Calculated properties

According to ωB97M-V//ωB97X-D3(BJ), the gas-phase dissociative ionization e⁻ + TiF4(NHMe2) → TiF3(NHMe2) + F⁺ + 2 e⁻ (remark: not checked against measurements) has a thermochemical threshold energy at 0 K of 22.72 eV.